First-principles data

Ce₃AsS₅Cl₂ (#9) by r2SCAN → magnetisation 0.13 T
Ca₃LaCo₈P₈ (#123) by r2SCAN → magnetisation 0.23 T, spin polarisation at Fermi level 13 %
Cs₂RbZrCl₆ (#166) by r2SCAN+rVV10 → magnetisation 0.034 T
Ca8AgN4 (I4/m) by r2SCAN → magnetisation 0.034 T, spin polarisation at Fermi level 23 %